ordered In0.5Ga0.5Se (space group P3m1), atomically thin sheet, 2 layers by HSE06@PBE -> IP 6.08 eV
KLiPdCl6 (space group P312), substitutional Br impurity at the Cl site (Br_Cl), 1 in 36 by vdW-DF3-opt2 (remark: doubtful: it includes the strain energy of another functional's geometry) -> substitutional energy 0.22 eV
K2AsOF5 (space group I4mm) by revTPSS (remark: doubtful: it includes the strain energy of another functional's geometry) -> E_form -2.33 eV atom⁻¹
BSe (space group Fmm2), atomically thin sheet, 3 layers by LDA -> IP 5.51 eV